Calculated properties

| Formula | Symmetry | Case | Functional | Remark | Substitution energy [eV] |
|---|---|---|---|---|---|
| 1T-HfTe2 | P-3m1, trigonal | point defect Na_Hf, 1 in 9 | HSE06+D3(BJ) | - | 3.0 |
| Co5Ni3 | Cmmm, orthorhombic | point defect Pt_Co (site 1 of 3), 1 in 20 | PET-OMat-S (machine-learned potential) | - | -0.2 |
| delafossite PtCoO2 | - | point defect Cl_O, 1 in 14 | r²SCAN+rVV10 | - | 4.1 |
| Cu2Al3 | P-3m1, trigonal | point defect Sc_Al (6-fold site), 1 in 27 | r2SCAN | doubtful | 0.2 |